First-principles data

## H-terminated Si(001)-(2×1), reaction SnCl2(g) + H* → SnHCl2* (insertion in a surface bond) at a surface Ge atom next to Si, 2.36 nm² cell
r2SCAN+rVV10 results
change in the cell's outward dipole (at the transition state, from the surface before the step): -0.53 e Å
Hirshfeld charge of the reacting Ge atom (at the transition state): 0.07 e
Hirshfeld charge of the reacting H atom (at the transition state): -0.11 e
Hirshfeld charge of the reacting Sn atom (at the transition state): 0.29 e
change in the cell's outward dipole (with the products adsorbed, from the surface before the step): -0.45 e Å

## amorphous Si3N4 with 4.3 × 10¹⁴ F/cm² and 4.3 × 10¹⁴ NH/cm², etch step (*N)2SiF2 + HF(g) → (*N)SiF3 + *NH (HF breaking the Si-N back bond; once the site has reacted with 1 HF), at the Si that starts bonded to F at 1.58, F at 1.58, N at 1.72 and N at 1.74 Å, whose 1.72 Å bond breaks, 1.16 nm² cell
r2SCAN+rVV10 results
remark: its edge-sharing tetrahedra may be unusually reactive; one patch of a glass that a learned potential made; one site of one small amorphous model; the surface is metastable, as it has a lower form
change in the cell's outward dipole (with the products adsorbed, from the surface before the step): 0.13 e Å

## clean (110) surface of InP, reaction H2S(g) → SH* + H* (dissociative adsorption; SH goes to the In atom and H to the P atom) at two top atoms that surface each other across a trough (bare In and bare P), 1.47 nm² cell
r2SCAN+rVV10 results
change in the cell's outward dipole (at the transition state, from the surface before the step): -0.05 e Å
change in the cell's outward dipole (with the products adsorbed, from the surface before the step): -0.23 e Å

## Si(111):H (1 H per top Si), etch step (*Si)3Si• + Br2(g) → (*Si)3SiBr + Br(g) (the dangling bond taking Br from Br2), 1.15 nm² cell
r2SCAN+rVV10 results
change in the cell's outward dipole (after the step, with any gaseous product gone, from the surface before the step): -0.11 e Å

## bare rutile SnO2(110), etch step CH3F(g) → CH3 (on 1 O) + F (on 1 Sn) (CH3F breaking its C-F bond), 1.29 nm² cell
r2SCAN+rVV10 results
remark: sensitive to the slab's thickness
change in the cell's outward dipole (with the products adsorbed, from the surface before the step): 0.18 e Å

## chlorinated α-Al2O3(0001) (terminal Cl: 5.1 nm⁻², bridging OH: 5.1 nm⁻²), etch step *AlCl + *O + HF(g) + HF(g) → *AlCl-F + *O-H + HF(g) (HF splitting its H-F bond over AlCl and O, with a second HF as the proton's relay), 1.37 nm² cell
r2SCAN+rVV10 results
remark: the saddle covers only a later part of the step
change in the cell's outward dipole (at the transition state, from the surface before the step): 0.02 e Å

## α-cristobalite SiO2 cut along the (101) plane and hydroxylated to 4.9 Q³ Si–OH groups per nm², etch step (*O)2SiF2 + HBr(g) → (*O)SiBrF2 + *OH (HBr breaking the Si-O back bond; once the site has reacted with 1 HF), 1.63 nm² cell
r2SCAN+rVV10 results
change in the cell's outward dipole (with the products adsorbed, from the surface before the step): 0.23 e Å

## 4H-SiC(000-1) with an adlayer of H, neutral Sn atom on Si's site, 0.98 nm² cell
r2SCAN+rVV10 results
change in the cell's outward dipole (with Sn in the second atomic layer, from the slab with Sn in the sixth atomic layer): 0.02 e Å
change in the cell's outward dipole (with Sn in the fourth atomic layer, from the slab with Sn in the sixth atomic layer): 0.00 e Å

## clean (11-20) surface of AlN, neutral Y atom on Al's site, 1.07 nm² cell
r2SCAN+rVV10 results
change in the cell's outward dipole (with Y in the top atomic layer, from the slab with Y in the fifth atomic layer): 0.42 e Å
change in the cell's outward dipole (with Y in the second atomic layer, from the slab with Y in the fifth atomic layer): -0.01 e Å
change in the cell's outward dipole (with Y in the third atomic layer, from the slab with Y in the fifth atomic layer): 0.07 e Å
change in the cell's outward dipole (with Y in the fourth atomic layer, from the slab with Y in the fifth atomic layer): -0.01 e Å

## clean AlN(0001) (2×2) Al-adatom surface, neutral In atom on Al's site, 1.00 nm² cell
r2SCAN+rVV10 results
change in the cell's outward dipole (with In in an adatom's place, from the slab with In in the fifth atomic layer): -0.03 e Å
change in the cell's outward dipole (with In in the top atomic layer (a site that bears an adatom), from the slab with In in the fifth atomic layer): 0.05 e Å
change in the cell's outward dipole (with In in the top atomic layer (a threefold site), from the slab with In in the fifth atomic layer): 0.10 e Å
change in the cell's outward dipole (with In in the third atomic layer, from the slab with In in the fifth atomic layer): 0.07 e Å

## bare GaAs(110) slab, etch step HF(g) → F (on 1 Ga) + H (on 1 As) (HF splitting its H-F bond, starting over Ga and As), 1.35 nm² cell
r2SCAN+rVV10 results
change in the cell's outward dipole (at the transition state, from the surface before the step): -0.06 e Å
change in the cell's outward dipole (with the products adsorbed, from the surface before the step): -0.16 e Å

## slab of AlN(0001) with NH3 on one quarter of the topmost Al atoms and NH2 on all the others, etch step *Al + *NH2 + HI(g) → *Al-I + NH3(g) (HI turning NH2 into NH3), 1.00 nm² cell
r2SCAN+rVV10 results
remark: other bonds change too; the polar slab has an unscreened field
change in the cell's outward dipole (after the step, with any gaseous product gone, from the surface before the step): -0.40 e Å